At the HSE06 level, monoclinic Be₂I₃Br in P2₁ shows a theoretical energy gap of 5.2 eV.
According to HSE06+D3, trigonal ZrPt₂S₆ in P3̄1m has a theoretical energy gap of 1.8 eV.